DFT results

optB88-vdW//rev-vdW-DF2 run on SiH₃Cl* → SiH₂Cl* + H* on the Si-terminated tetragonal MoSi₂(112) surface with 1.8 C₆H₆/nm² preadsorbed, A = 1.65 nm² (remark: the same calculation in rev-vdW-DF2 missed its lab check on clean surfaces' barriers; DFT didn't follow the whole path; the clean surface's cell may differ in width) finished: difference in gas-referenced transition-state energy between the covered and clean surfaces (covered − clean) = -0.11 eV
DFT (r2SCAN) run on monoclinic hafnium oxide, C_O-Si_Hf pair, O site with 4 Hf ligands, mean bond length 2.20 Å, net spin moment 1 μB when the charge is +1 and 0 μB when it is 0 (remark: it has rearranged away from the named sites; one charge is never the lowest (negative U); the host also self-traps holes; such barriers missed their lab check, and real ones can be far lower) finished: ΔEb for hole capture, q = 0 (classical, from potential energy curves along the configuration coordinate) = 0.59 eV, Marcus-theory energy barrier to hole capture, initial charge 0 = 0.62 eV
r²SCAN+rVV10 + harmonic transition-state theory on rescaled rev-vdW-DF2 geometries and vibrations run on B out-diffusion at Si-terminated PtSi(011), lattice parameters b < a < c, 1.3 B atoms per nm², most stable site 2.37–4.73 Å deep → most stable site 0–2.37 Å deep (remark: not checked against measurements; a host atom moved far off its site) finished: log₁₀[k(200 °C)/s⁻¹] = 0.8, log₁₀[k(300 °C)/s⁻¹] = 2.9, log₁₀[k(400 °C)/s⁻¹] = 4.4
PBEsol on HSE06 geometries run on monoclinic ZrO2 in P21/c, Cr on Zr's site, charge 0, spin 1, about C1 symmetry, nucleus: Zr with 7 O at 2.06 to 2.28 Å, 3.27 Å from the atom with the most spin (remark: hardly checked against measurements for such a metal; the isotropic part is numerically unsure by about 3 MHz; the isotropic part lacks core polarization) finished: ⁹¹Zr isotropic hyperfine coupling constant = -6.42 MHz